An O atom (neighbours Zn at 1.99 Å (which has 4 O), In at 2.04 Å (4 O), In at 2.10 Å (5 O); 2.31 Å from the defect) at an O vacancy (charge +2; the missing O was bonded to 2 In, 1 Ga and 1 Zn; nearest metals In at 2.3 Å, Zn at 2.4 Å, In at 2.4 Å, Ga at 2.7 Å and Zn at 3.2 Å) in amorphous InGaZnO4 cooled from the melt at 3 K/ps (1 eV broadening, energies calibrated against the measured ZnO peak) was studied in LAK with a full core hole on r2SCAN geometries (remark: not checked against measurements; a learned potential made the glass), where its O K-edge XAS peak cross-section (1st of 5 peaks) equals 0.30 Mb, its O K-edge absorption cross section at the 2nd of 5 peaks equals 1.02 Mb, its O K-edge NEXAFS cross section at the 3rd of 5 maxima equals 0.79 Mb, its O K-edge NEXAFS peak height (absolute cross section, 4th of 5 peaks) equals 0.40 Mb and its O K-edge NEXAFS peak height (absolute cross section, 5th of 5 peaks) equals 0.37 Mb.